First-principles data

r²SCAN+rVV10//rev-vdW-DF2 gives *CH2C(C)CH2 + *O → *CH2C(C)CH + *OH on Ru(0001) (remark: not checked against measurements) a reaction energy with each species adsorbed separately of 0.87 eV.